PBEsol ΔSCF on r2SCAN+rVV10 geometries gives a surface Ru atom (bonded to 9 Ru, and to 2 C and 2 Co of the adsorbate; 0.2 Å above the adsorbate-free surface's top heavy atom) beside intact adsorbed dicobalt hexacarbonyl tert-butylacetylene on bare Ru(0001) slab (at a coverage of 0.63/nm²) (remark: its lab check passed, but had no case like this; partly dissociated, with a bond stretched by over 18%) a Ru 3d5/2 core-level binding energy relative to EF (calibrated against one experimental peak) of 279.87 eV and a Ru 3d5/2 binding energy shift relative to the substrate peak of -0.13 eV.